Formula  Space group  System  Method  Remark  Result
gas-phase reaction SiH₂Cl₂ + (CH₃)₃CNH₂ → SiHCl₂NHC(CH₃)₃ + H₂  -  -  r²SCAN-D4//ωB97X-D3(BJ)  the same calculation in ωB97M-V missed its lab check on activation energies  enthalpy of activation at 298 K (singlet pathway, from separated reactants) 113.7 kJ/mol
Si dangling bond back-bonded to three Si atoms near the Si₂N₂O/Si(001) interface  -  1.0 Å into the Si from interface 2, total charge -1, reaction: Si-H + H in a bond of the channel → bare Si + H2  HISS  one path at one site in one model; the bonds that change differ from those named; the same calculation in HSE06 missed its lab check  energy barrier from the initial state to the transition state 2.20 eV
SiBr₃I* → SiBr₃* + I* on the Si-terminated tetragonal MoSi₂(112) surface  -  -  harmonic transition-state theory on rev-vdW-DF2  this method missed its lab check on barriers; an adsorbate has partly split  log10 of the rate constant of the forward reaction in s⁻¹ at 200 °C 7.5; log10 of the rate constant of the forward reaction in s⁻¹ at 300 °C 8.4; log10 of the rate constant of the forward reaction in s⁻¹ at 400 °C 9.0
freestanding (011)-oriented Hf₀.₅Zr₀.₅O₂ thin film 8 cation layers thick, cut from the ferroelectric orthorhombic Pca2_1 phase  -  [001] polar axis, alternating Hf/Zr cation planes, F⁻ adsorption on the positive face and F-for-O substitution on the negative face, 1 of each per 75 Å² (1×2) cell  LDA on r²SCAN+rVV10 geometries  not checked against measurements; includes the effect of the field from its faces' net charge; rough, as the bare film leaves this phase  energy change relative to the clean slab per surface charge pair added, with HF uptake and H₂O release (negative if favourable) -1.024 eV
amorphous InGaZnO4 (cooled at 270 K/ps)  -  O atom (bonded to 1 In, 1 Ga and 2 Zn; 3.43 Å from the defect) at an O vacancy holding one H (charge +1; as H on metal; the missing O was bonded to 1 In and 3 Zn; nearest metals Zn at 1.9 Å, Zn at 1.9 Å, Zn at 2.3 Å, In at 2.4 Å and Ga at 3.6 Å)  r2SCAN  such values missed their lab check; a learned potential made the glass  ¹⁷O C_Q -3.03 MHz; EFG tensor asymmetry 0.43
Σ13 (510)[001] symmetric tilt grain boundary in rock-salt MgO  -  -  HSE06  from thin grains and few k-points, so it can be tenths of an eV off  calculated band-gap energy 5.09 eV; highest occupied level relative to the bulk VBM 0.00 eV; lowest unoccupied state relative to the bulk CB minimum -1.46 eV
silicon vacancy on the silicon-terminated (111) face of OsSi in the CsCl structure  -  unreconstructed, termination with the lowest surface energy  r2SCAN  not checked against measurements; this ideal face wouldn't be stable in equilibrium; uses lower magnetic states in which it wasn't relaxed  ΔE_f^eff vs. stoichiometric bulk at 300 °C 2.00 eV
amorphous In-Ga-Zn oxide (In:Ga:Zn = 2:1:3)  -  O atom (bonded to 3 In and 1 Zn; 3.05 Å from the defect) at interstitial H (charge -1; as a hydroxyl; nearest metals Zn at 2.3 Å, Zn at 2.4 Å, Zn at 2.5 Å, In at 2.5 Å and Zn at 2.7 Å)  HSE06 on r²SCAN geometries  such values missed their lab check; a learned potential made the glass; it may ionize in a larger cell; metals trap two of the electrons, and in HSE06 such forms are almost never as stable as charge +1; includes a lasting rearrangement of the glass  ¹⁷O C_Q 2.13 MHz
SiH₃SiH₂ adsorbed on Ru(0001) with an O precoverage of 5.9 nm⁻²  -  cell cross-section 1.02 nm^2  r²SCAN+rVV10//rev-vdW-DF2  the same calculation in rev-vdW-DF2 missed its lab check on clean surfaces; an adsorbate has partly split  formation energy w.r.t. SiH₄(g) + H₂(g) -4.08 eV
a-SiO₂ (4.1 OH/nm²)  -  tricarbonyl(1,3-cyclohexadiene)ruthenium adsorbed, simulation cell cross-section 1.45 nm²  transition-state theory on r²SCAN+rVV10  not checked against measurements; one patch of a glass that a learned potential made; the slab has a lower form  Arrhenius activation energy for molecular desorption (250 °C) 0.85 eV; log10 of the desorption prefactor of the molecularly adsorbed species in s⁻¹ at 250 °C 19.0; log10 k_des (k_des in s⁻¹) for desorption of the intact molecule at 150 °C 8.9; log10 k_des (k_des in s⁻¹) for desorption of the intact molecule at 250 °C 10.8; log10 k_des (k_des in s⁻¹) for desorption of the intact molecule at 350 °C 12.1; log10 k_des (k_des in s⁻¹) for desorption of the intact molecule at 450 °C 13.0
Al(N(CH₃)₂)2(acac)* → Al(N(CH₃)₂)2* + acac* on the Al/Co-terminated CoAl(110) surface  -  acac: acetylacetonate  rev-vdW-DF2  -  breaking Al-O bond distance at the TS 2.91 Å; imaginary frequency of the transition state (magnitude, rigid slab) 13 cm^-1; q_ads(TS), net Bader charge -1.21 e; ΔZPE‡ (forward) -0.06 eV
HfF₄ (amorphous)  -  ligand transfer F* + AlCl(CH3)2 → Cl* + AlF(CH3)2, which hands Cl to a top Hf atom (originally bonded to 6 F), 1.39 nm^2 surface supercell  ωB97M-V//r²SCAN+rVV10  not checked against measurements; one site of one small amorphous model  E_rxn, isolated reactants to isolated products -0.04 eV; final-state energy before desorption, relative to the separated reactants -1.53 eV; desorption energy (E_des) of the gas-phase product 1.49 eV
reaction NHNH* → 2 NH* on Mo/N-terminated β-Mo2N(001)  -  -  harmonic transition-state theory on optB88-vdW//rev-vdW-DF2  the same calculation in rev-vdW-DF2 missed its lab check on barriers  log10 of the rate constant of the forward reaction in s⁻¹ at 200 °C 3.0; log10 of the rate constant of the forward reaction in s⁻¹ at 300 °C 4.9; log10 of the rate constant of the forward reaction in s⁻¹ at 400 °C 6.3; log10 of the reverse rate constant in s⁻¹ at 300 °C, per site at unit coverages -8.5; log10 γ at 300 °C, γ = reaction probability per gas-surface collision 0.0
aqueous-phase Si–O bond scission by HF + H₃O⁺ in the SiO₂ model cluster Si(OSiH₃)₂(OH)-OH  -  associative reaction path, 1 M etchant as a preformed complex, 3 added explicit waters  PBE0-D3(BJ)/SMD//B3LYP-D4  this method missed its lab check  complexation free energy at 25 °C (reactant complex minus separated reactants) 20.9 kJ/mol; G_rel of the Si–F bond-forming, H-transfer transition state TS1 (25 °C, zero at separated reactants) 73.2 kJ/mol; Gibbs free energy of the first intermediate (adduct) relative to the separated reactants at 25 °C 50.1 kJ/mol; relative Gibbs energy of the adduct INT2 (25 °C, separated reactants as zero) 40.5 kJ/mol; Int3 adduct free energy vs. free reactants (25 °C) 44.2 kJ/mol; free energy ΔG of the fourth reaction intermediate referenced to infinitely separated reactants (adduct, 25 °C) 27.8 kJ/mol
gaseous RuO2H  -  name: hydridodioxoruthenium  ωB97X-D3(BJ)  -  harmonic vibrational frequency of mode 1 of 6 (ascending order) 254 cm^-1; harmonic vibrational frequency of mode 2 of 6 (ascending order) 304 cm^-1; harmonic vibrational frequency of mode 3 of 6 (ascending order) 720 cm^-1; harmonic vibrational frequency of mode 4 of 6 (ascending order) 1040 cm^-1; harmonic vibrational frequency of mode 5 of 6 (ascending order) 1072 cm^-1; harmonic vibrational frequency of mode 6 of 6 (ascending order) 2152 cm^-1
amorphous mixed oxide of indium, gallium and zinc in the atomic proportions 5:1:3  -  Zn atom (neighbours O at 1.92, 1.93 and 1.94 Å; nearest metal Zn at 2.89 Å; 2.0 Å from the defect) at an O vacancy (charge +1; the missing O was bonded to 2 In and 2 Zn; nearest metals Zn at 2.0 Å, Zn at 2.0 Å, In at 2.5 Å, In at 2.7 Å and Zn at 2.8 Å)  HSE06 on r²SCAN geometries  a learned potential made the glass; it may ionize in a larger cell; this form is never the stable one in HSE06  l = 0 component of the spin population in the atom's PAW augmentation sphere 0.021 electrons; p component of the local spin magnetization in the PAW sphere 0.027 electrons; d-orbital spin population in the atom's PAW sphere 0.013 electrons
gas-phase dissociative electron attachment e⁻ + CHF2CF2CH2F → CH2FCF2⁻ (as loosely held pieces) + CHF2  -  parent molecule: 1,1,2,2,3-pentafluoropropane  B2GP-PLYP-D3(BJ)//ωB97X-D3(BJ)  not checked against measurements  0 K thermochemical limit for the reaction 1.62 eV
nitrogen at the coincidence-site-lattice interface between copper (111) and nitrogen-terminated TiN(111)  -  area per solute 0.66 nm², supercell with 4:3 surface cells, rotation angle 30°, in-plane strains in TiN of -2.4% and -2.4%  r2SCAN  not checked against measurements; an idealized interface, with no sites tried inside the TiN  free surface segregation energy, bulk Cu interstitial site → Cu fracture surface (negative when surface-bound) -0.67 eV
gas-phase dissociative ionization e⁻ + SiMe3(OtBu) → SiMe3 + OtBu⁺ (rearranged) + 2 e⁻  -  -  B2GP-PLYP-D3(BJ)//ωB97X-D3(BJ)  not checked against measurements  0 K thermochemical limit for the reaction 10.89 eV
gas-phase reaction Pt(CO)3 → Pt(CO)2 + CO  -  -  PBE0-D3(BJ)  -  reactant Pt-C distance to the leaving group 1.922 Å; total Wiberg-Mayer bond index to the leaving ligand 0.76; relaxed force constant of the dissociating bond 251 N/m; Bader charge of the leaving ligand in the reactant -0.10 e; electronic dissociation energy to frozen fragments 182 kJ/mol
transition state of the gas-phase reaction MoCp2 + HOSiH2OSiH2OH → MoH(OSiH2OSiH2OH)Cp2  -  triplet path; second reactant: a molecular model of a pair of neighbouring silanols; surface modeled: silica  ωB97X-D3(BJ)  -  distance between the H and O atoms of the bond being broken 1.62 Å; H-O Mayer bond order (breaking bond) 0.12; interatomic distance R(Mo-H) of the incipient bond 1.70 Å; Mayer bond index for the forming Mo-H bond 0.68; interatomic distance R(Mo-O) of the incipient bond 2.93 Å; Mayer bond index for the forming Mo-O bond 0.15
gaseous Mo(EtCp)H2  -  name: (ethylcyclopentadienyl)dihydridomolybdenum  PBE0-D3(BJ)//ωB97X-D3(BJ)  -  electronic energy of the S = 1/2 state relative to the S = 3/2 state 0.25 eV
neutral V atom interacting with a neutral Xe atom in vacuum  -  lowest state identified, atoms colliding head-on, vs. initial relative kinetic energy  scalar-relativistic Hartree-Fock  not checked against measurements  closest-approach distance at 1 eV 2.734 Å; closest-approach distance at 3 eV 2.247 Å; closest-approach distance at 10 eV 1.852 Å; closest-approach distance at 30 eV 1.509 Å; closest-approach distance at 100 eV 1.165 Å; closest-approach distance at 300 eV 0.885 Å
amorphous Si₃N₄ with surface densities of 4.3 NH₂ and 4.3 NH per nm²  -  MoCl5 adsorbed on a full inhibitor layer of pivalic acid (bound by tBuCOOH + NH2* → C5H9O2* + NH3; 3.4 per nm²), less one molecule per cell,, simulation cell cross-section 1.16 nm²  optB88-vdW//r²SCAN+rVV10  not checked against measurements; one patch of a glass that a learned potential made; the slab has a lower form  molecular ΔE_ads (negative for binding) -1.30 eV
bare TiN(100) surface  -  benzenethiol adsorbed, simulation cell cross-section 1.16 nm²  r²SCAN+rVV10  -  adsorption-induced dipole moment per cell, positive if its positive end points away from the surface 0.16 e Å; adsorption-induced work function change -0.26 eV; ZPE correction to the adsorption energy 0.02 eV; harmonic adsorption entropy at 250 °C and 1 bar -178 J/(mol K)
hydrogen interstitial defect in a-In-Zn-O, In/Zn = 2/1  -  sample #6 (168 atoms), Fermi level at the CBM, relative to ½H₂  r2SCAN  a learned potential made the glass; not checked against measurements  min. E_f over sites (charge state +1) -1.44 eV; formation energy at the energetically preferred site for net charge -1, taking only the hydride form for the -1 state 1.24 eV
reaction NiCl2* + Si* → NiCl* + SiCl* on Ni/Si-terminated NiSi(111)  -  -  RPBE//rev-vdW-DF2  -  activation energy relative to the separately adsorbed reactants 0.49 eV
gas-phase reaction Ga(iBu)3 → Ga(iBu)2 + iBu  -  -  a collision-limit estimate on CCSD(T)//PBE0-D3(BJ)  not checked against measurements  upper limit of log10 k∞ (k∞ in s⁻¹) at 200 °C -12.6; upper limit of log10 k∞ (k∞ in s⁻¹) at 300 °C -6.6; upper limit of log10 k∞ (k∞ in s⁻¹) at 400 °C -2.4
freestanding (011)-oriented HfO₂ thin film 8 cation layers thick, cut from the ferroelectric orthorhombic Pca2_1 phase  -  top and bottom surfaces each losing 1 O per 37 Å² cell and gaining 2 F per O lost, polar direction c  r²SCAN+rVV10  not checked against measurements; includes the effect of the field from its faces' net charge; it may have no barrier to the lower form; only metastable  excess stress per surface in the direction of the 5.22 Å cell edge (positive values tensile) -0.48 N/m; half the slab's total excess 2D stress perpendicular to the 5.22 Å lattice vector (tensile positive) 0.94 N/m; excess shear stress abs(σ_12) per slab surface (axis 1 along the 5.22 Å lattice vector) 1.91 N/m
reaction Co(Me-amd)2* → Co(Me-amd)* + Me-amd* on Si-terminated CoSi2(111)  -  Me-amd: N,N'-dimethylacetamidinate  rev-vdW-DF2  this method puts whole depositions too far uphill  energy change of the surface reaction, each species adsorbed on its own -1.07 eV
pristine p(2×2)-reconstructed Si(100) with buckled dimers  -  surface Si atom (bonded to 3 Si, and to O of the adsorbate; 0.4 Å below the adsorbate-free surface's top heavy atom) beside reacted CF3COOH (split into C2F3O2 (on Si) and H (on Si)), areal coverage of 0.85 per square nanometer  HSE06 ΔSCF on r²SCAN+rVV10 geometries  other products may be lower  Si 2p3/2 core-electron binding energy (CEBE) from the adsorbate-free substrate's vacuum level on a scale anchored to one measured line 104.92 eV; Si 2p3/2 CLS relative to the substrate component 0.63 eV
TiAl  P4/mmm  free-standing 0.92 nm thick (111) film, indices of the four-atom cell, 4 atomic layers, 300 K, current along [1-10]  RPBE on rescaled r²SCAN geometries  not checked against measurements; functionals differ widely on its moments  width-normalized ballistic conductance 6.44 G₀/nm; ballistic conductance per unit cross-sectional area 0.533 ×10¹⁵ S/m²; ballistic conductance per unit area relative to bulk 0.633; σ/σ_bulk (same constant τ) 0.411; majority-spin ballistic conductance fraction G_maj/(G_maj + G_min) 44 %